DFT results

| formula | symmetry | case | functional | remark | result |
|---|---|---|---|---|---|
| orthorhombic CaFeB<sub>4</sub> | Pbam | - | DFT (r2SCAN) | - | enthalpy of formation -0.4 eV per atom |
| triclinic PaTcTe<sub>6</sub>SO<sub>16</sub>(SO<sub>4</sub>)<sub>3</sub> | P1 | - | r2SCAN+rVV10 | the magnetic order is undecided | largest site-resolved magnetic moment 2.13 μ_B; saturation magnetization 0.08 T; energy advantage of parallel spin alignment over the best alternative arrangement 0.0 meV per magnetic atom |
| tetragonal RbGaGe<sub>4</sub>Se<sub>10</sub> | I-4 | - | r2SCAN+rVV10 | - | shear modulus μ 6 GPa; Young's modulus E 16 GPa |
| orthorhombic Pd<sub>33</sub>Se<sub>4</sub> | Amm2 | - | r2SCAN+rVV10 | - | cell volume per atom 16 Å^3/atom |
| rhombohedral Yb<sub>2</sub>ScTaO<sub>6</sub> | R3 | - | a fit to the RPA's screening (on r2SCAN's bands) | - | range-separation parameter μ 1.39 Å⁻¹ |
| trigonal TiTa<sub>2</sub>Sn<sub>2</sub>C<sub>2</sub>(0001) | P-3m1 | - | DFT (r2SCAN) | - | electron work function 4.9 eV |
| Zn7Ga2 | P-31m | (0001) surface | DFT (r2SCAN) | perhaps lowered by a distortion | surface energy γ 0.6 J m⁻² |
| Ta2CuN | P63/mmc | - | DFT (r2SCAN) | - | shear modulus μ 103 GPa; Young's modulus E 268 GPa |
| monoclinic ordered MgIn<sub>0.5</sub>Ga<sub>0.5</sub>I<sub>3</sub> | P2<sub>1</sub>/m | - | hybrid DFT (HSE06) | - | calculated minimum direct band gap 3.20 eV; calculated band gap including spin-orbit coupling 2.69 eV |
| Co2IrPt | Cmcm | - | DFT (r2SCAN) | - | net spin moment 1.3 μ_B/atom |
| monoclinic Li<sub>4</sub>Sr<sub>3</sub>Si<sub>2</sub>N<sub>6</sub> | Cm | - | DFT (r2SCAN) | - | enthalpy of formation -1.0 eV per atom |
| PdPt3Bi4 | P-3m1 | (11-21) surface | DFT (PBEsol) | - | surface energy γ 0.8 J m⁻² |
| rhombohedral Ti<sub>2</sub>TaAu<sub>2</sub>N<sub>2</sub> | R-3m | - | DFT (r2SCAN) | - | cell volume per atom 13 Å^3/atom |
| orthorhombic ThGeO | Cmcm | - | DFT (r2SCAN) | - | enthalpy of formation -2.4 eV per atom |
| monoclinic BaZn<sub>3</sub>O<sub>4</sub> | P2<sub>1</sub>/m | - | r2SCAN+rVV10 | - | cell volume per atom 15 Å^3/atom |
| cubic ordered Hg<sub>0.25</sub>Cd<sub>0.75</sub>Se | P-43m | - | r2SCAN+rVV10 | - | net spin moment 0.0 μ_B/atom |
| monoclinic ordered NiGe<sub>0.75</sub>Si<sub>0.25</sub>(10-3) | P2<sub>1</sub>/m | no spin | DFT (r2SCAN) | - | surface energy γ 1.5 J m⁻² |
| orthorhombic PtIrO<sub>4</sub>(010) | Cmmm | - | DFT (r2SCAN) | - | electron work function 6.7 eV |
| monoclinic In<sub>2</sub>WO<sub>4</sub>(11-1) | C2 | - | r2SCAN+rVV10 | - | surface energy γ 0.3 J m⁻² |
| Ta8W | P-31m | face: (2 2 1) | r2SCAN+rVV10 | - | contribution of {221} to the surface area of the equilibrium crystal shape (ECS) 10 % |
| monoclinic ScTe<sub>3</sub>(10-4) | P2<sub>1</sub>/m | - | vdW-DF-cx | - | electron work function 5.1 eV |
| tetragonal ZnBeO<sub>2</sub> | I-42d | - | DFT (r2SCAN) | - | mass per unit volume 4.91 g cm⁻³; energy relative to competing phases 43 meV/atom; cohesive energy 4.98 eV per atom |
| tetragonal PrB<sub>2</sub>C<sub>2</sub>(102) | P4/mbm | - | DFT (r2SCAN) | - | surface energy γ 1.8 J m⁻² |
| rhombohedral Na<sub>2</sub>BiSbO<sub>6</sub> | R3 | - | DFT (r2SCAN) | - | enthalpy of formation -1.5 eV per atom |
| K2(SH)(SeH) | Pm | - | derived from HSE06, and from the study of self-trapping (r2SCAN, with the carrier's self-interaction removed), with any spin-orbit correction | - | calculated conduction band minimum relative to the small hole polaron level, with any spin-orbit correction to E<sub>g</sub> 1.71 eV |
| α-VO(SO<sub>4</sub>) | P4/n | - | r2SCAN+U+rVV10 | - | shear modulus μ 56 GPa; Young's modulus E 133 GPa |
| monoclinic Ba<sub>2</sub>Y<sub>2</sub>(CN<sub>2</sub>)<sub>5</sub> | C2/m | - | DFT (r2SCAN) | - | cell volume per atom 15 Å^3/atom |
| YHfN2 | R-3m | - | DFT (r2SCAN) | - | shear modulus μ 158 GPa; Young's modulus E 382 GPa |
| triclinic Sr<sub>2</sub>Pb<sub>6</sub>La<sub>4</sub>V<sub>5</sub>S<sub>22</sub> | P-1 | element: S | r2SCAN, with a core hole | - | mean S 2p3/2 core-level binding energy from core-hole calculations 160.64 eV; site-to-site spread in S 2p3/2 binding energy (max − min) 1.17 eV |
| tetragonal Mn<sub>2</sub>CoAu | P4/nmm | - | DFT (r2SCAN) | - | largest site-resolved magnetic moment 3.72 μ_B; saturation magnetization 0.00 T; abs(P(E<sub>F</sub>)) 0.00 %; energy advantage of parallel spin alignment over the best alternative arrangement -94 meV per magnetic atom |
| monoclinic Ag<sub>2</sub>Al<sub>6</sub>AsP<sub>3</sub>S<sub>4</sub> | Pm | - | a search for surface states (r2SCAN) | - | calculated surface E<sub>g</sub> with a semi-local functional 2.36 eV |
| WAlB MAB phase(010) | - | - | DFT (r2SCAN) | - | surface energy γ 2.1 J m⁻² |